The reaction O-H* + Ru(EtCp)2 → O-Ru(EtCp)* + EtCpH (Ru(EtCp)2 = bis(ethylcyclopentadienyl)ruthenium) at a full inhibitor layer of methanesulfonic acid (bound by MeSO3H + OH* → CH3SO3* + H2O; 3.4 per nm²) on amorphous SiO₂ with 4.1 OH/nm² (supercell area of 1.45 nm²) was studied in rev-vdW-DF2//r2SCAN+rVV10 (remark: not checked against measurements; a spectator ligand has slipped on or left its metal; one patch of a glass that a learned potential made; the slab has a lower form), where its TS energy relative to separated reactants equals 2.80 eV, its activation energy from the adsorbed state equals 3.49 eV and its final-state energy with products adsorbed, relative to reactants at infinite separation equals 2.93 eV. The reaction [C2H2N3]* + HfCp(NMe2)3 → NMe2* + [C2H2N3]Hf(C5H5)(NMe2)2 (HfCp(NMe2)3 = (cyclopentadienyl)tris(dimethylamido)hafnium) at a full inhibitor layer of 1,2,4-triazole (bound by triazole + NH2* → C2H2N3* + NH3; 3.4 per nm²) on a-Si₃N₄ slab terminated by NH₂ (4.3 nm⁻²) and NH (4.3 nm⁻²) (supercell area of 1.16 nm²) was studied in ωB97M-V//r2SCAN+rVV10 (remark: not checked against measurements; from a constrained structure, not a true saddle; its edge-sharing tetrahedra may be unusually reactive; one patch of a glass that a learned potential made; the slab has a lower form), where its TS energy relative to separated reactants equals -0.06 eV and its activation energy from the adsorbed state equals 0.93 eV.